Simulation summary

Crystal, Space group, Case, Method, Remark, Result
SrAu2GeS2Se2, P2_12_12, "P21212-type order, 46% pairs of dissimilar atoms", SevenNet-0 (machine-learned potential), doubtful: it relaxed to a cell whose proportions differ from the given one's by over 8%, formation energy per atom -0.71 eV per atom
Ir3Ga, Fm-3m, -, BEEF-vdW, -, average DOS within approximately ±0.2 eV of the Fermi level 1.441 states/eV per atom; average Fermi velocity 2.016 10⁵ m/s; spin polarisation of the electronic states near the Fermi level -27.37 %; highest spin moment of any atom 0.475 Bohr magnetons